Simulation summary

SCAN+rVV10 gives SrAg₂Al₂ (space group #139) a DOS near E_F (about ±0.2 eV) of 0.469 states/eV per atom.

HSE06 predicts that a slab model of the (100) surface of LaPdAuGe₂ (about 9 Å thick (on the ordered crystal's own axes), with Cu for the outermost Au) has a DOS near E_F (about ±0.2 eV) of 0.521 states/eV per atom.

HISS gives the Mg₄ZnIn₅ (101) surface (space group #123) (9.4 Å film) a DOS near E_F (about ±0.2 eV) of 0.303 states/eV per atom.

LDA predicts that the (110) surface of MgCu2In (space group Fm-3m) (11.1 Å film) has a DOS near E_F (about ±0.2 eV) of 0.290 states/eV per atom.